DFT results

crystal, space group, functional, result
Li6Zn5O8, Pmm2, r²SCAN, cell volume per atom 10.1 Å3/atom
Rb6NaO2I, No. 225, r2SCAN+rVV10, net magnetization 0.00 Bohr magnetons per atom
YH2Cl, No. 166, r2SCAN+D4, theoretical density 3.63 g/cm^3; energy relative to competing phases -19 meV/atom
CaCd4O5, I4/m, r²SCAN, formation energy from the elements -1.66 eV per atom